First-principles data

Calculations on Ni substituting for Al (Ni_Al) in Al₈SbAs₇ (F4̄3m) with r²SCAN, against HSE06's band edges yield a donor energy level below the bottom of the conduction band of 1.41 eV, an acceptor charge transition level referenced to the VBM of 0.68 eV and a deepest defect level measured from the nearest band edge of 0.68 eV. With RPBE, we obtain for the Pd₁₃Ge₂(12̄1) surface (P1̄) a work function Φ of 4.81 eV.